Computed values

[DFT (PBEsol)] Ni₆PdCo [P4/mmm]: net moment = 0.72 μB/atom
[r2SCAN meta-GGA] ZrNi₂Si₂ [I4/mmm], +1% biaxial strain parallel to (100): density of states within about 0.2 eV of the Fermi level = 0.566 states/eV per atom, energy relative to the unstrained cell = 2.699 meV/atom, mean in-plane stress, positive in tension = 3.078 GPa
[DFT (PBEsol)] L12 TiCo₃ [Pm3̄m], uniaxial [111] strain of +2.4%, laterally clamped (remark: doubtful): density of states within about 0.2 eV of the Fermi level = 1.118 states/eV per atom, spin polarisation near the Fermi level = -77.75 %, uniaxial stress, positive in tension = 8.896 GPa
[r2SCAN meta-GGA] Si₂CSn [Pmm2], under 4.5 GPa (remark: doubtful): lattice constant a = 4.086 Å, shortest distance from C to its first shell of neighbours = 1.933 Å
[r2SCAN-L] Ti₈V [I4/mmm] (remark: doubtful: it includes the strain energy of another functional's geometry): energy of formation = 0.13 eV/atom
[DFT-LDA] Ba₂PbZr₃O₉ [C2], +2.4% biaxial strain parallel to (100): mean electron mass = 0.65 m_e
[PET-OMat-S (machine-learned potential)] Cd₂SnGeP₂Bi₂ [C2] (remark: without LO-TO splitting): top optical phonon = 296 cm-1
[B1WC] delafossite YCuO₂ [R3̄m]: calculated band gap = 3.93 eV; vs measured: YCuO2 (phase not stated): optical gap 3.5 eV
[PET-OMat-S (machine-learned potential)] MnRuSi₂ [P2₁]: volume = 12.5 Å³/atom
[r2SCAN meta-GGA] Hf₃Si₂ [P4/mbm]: bulk modulus = 150 GPa
[PET-OMat-S (machine-learned potential)] beta-CuCNS [R3m]: energy of formation = 0.09 eV/atom
[DFT-LDA] KYHfTiO₆ [F4̄3m]: energy of formation = -3.37 eV/atom
[HSE06 hybrid DFT] W₃Ru₂Ni [P4/mmm]: calculated band gap = 0.00 eV
[r2SCAN meta-GGA] LiNaPb₂Cl₆ [R3], R3 ordering, 38% unlike pairs: energy relative to the R3 order with 100% unlike pairs = 19.63 meV/atom
[DFT (PBEsol)] Ti₃Ni₃PtAs₄ [Cm]: mean electron mass = 1.40 m_e
[M05-2X] SrCrF₄ [I4/mcm], alternating spin-up and spin-down (101) planes: net moment = 0.00 μB/atom
[r2SCAN meta-GGA] SrPdS₂O [Cmcm], same cell size and shape as SrNiS₂O: calculated band gap = 0.00 eV
[AM05] Pb₂SSe [P4/mmm]: energy of formation = -0.50 eV/atom
[PET-OMat-S (machine-learned potential)] MnCr₆Ga₆ [Immm]: energy of formation = 0.08 eV/atom
[r2SCAN meta-GGA] molybdenum diarsenide [C2/m], +2% (010) biaxial strain, out-of-plane dimension fixed: mean distance to the nearest neighbour = 2.581 Å, shortest distance from Mo to its first shell of neighbours = 2.606 Å, longest distance from Mo to its first shell of neighbours = 3.327 Å
[r2SCANh] SnI3Br [Pmn21]: calculated band gap = 2.85 eV
[HSE06 hybrid DFT] NaBaTiBiO₆ [F4̄3m] (remark: doubtful): hole mass (harmonic mean over directions) = 1.267 m_e
[HSE06 hybrid DFT] Ti₂TaMoCu₂ [P4mm]: volume = 15.1 Å³/atom
[r2SCAN meta-GGA] PdAu3Sn6 [P3m1]: lattice constant a = 4.551 Å, lattice constant c = 13.19 Å, density = 9.896 g/cm³, mean distance to the nearest neighbour = 2.805 Å, shortest distance from Pd to its first shell of neighbours = 2.719 Å, longest distance from Pd to its first shell of neighbours = 2.913 Å